Simulation summary

Q: What does PET-MAD-S 1.6 (machine-learned potential) give for Cd3ZnS2Te2 (space group R3m) (+1% biaxial strain in the (0001) plane, other dimensions held)?
A: The total energy per atom referenced to zero strain is 1.946 meV atom⁻¹ and the half-trace of the in-plane stress tensor (compression negative) is 1.074 GPa.

Q: What does GW (G0W0@PBEsol) give for Y₆ScInN₈ (space group P2/m) (+0.8% uniaxial strain along [100])?
A: The calculated minimum direct band gap is 1.123 eV.

Q: What does r²SCAN give for Mg₂BeZn₂Te₅ (space group I4̄m2)?
A: The average volume per atom is 29.3 Å3/atom.

Task: estimate the RS-DDH result for Cs2NiIClBr2 (space group Pm).
Answer: calculated minimum direct band gap 4.505 eV

Q: What does HSE06 give for Ta₃Fe (space group Pm3̄n)?
A: The bulk modulus is 236 GPa.

Q: What does EV93 give for Co₄Cu₅Ni (space group P2/m) (+1.6% uniaxial strain along [100])?
A: The density of electronic states g(E) within roughly 0.2 eV on either side of the Fermi level is 0.932 states/eV per atom, the spin polarization ratio near the Fermi energy is -64.24 % and the maximum local spin moment is 1.775 μ_B.

Task: estimate the r²SCAN result for BaSrAu₃ (space group Amm2).
Answer: lattice constant a 4.696 Å, lattice parameter b 4.217 Å, unit cell dimension c 29.40 Å, ρ_calc 9.308 g/cm3, average distance from each atom to its closest neighbor 3.016 Å and min. Au–1NN distance 2.715 Å

Task: estimate the MACE-MPA-0 (machine-learned potential) result for YSc₂GaN₄ (space group P1) (P1 order with 54% unlike pairs).
Answer: Hill shear modulus 87.69 GPa, Hill-averaged Young's modulus 221.6 GPa, maximum zone-centre phonon frequency ω_max of the modelled cell 626.4 cm-1, ΔE relative to the Cm ordered structure (54% unlike pairs) 16.78 meV atom⁻¹, Poisson's ratio (Hill) 0.263 and longitudinal sound velocity vl (polycrystalline) 7.179 km s⁻¹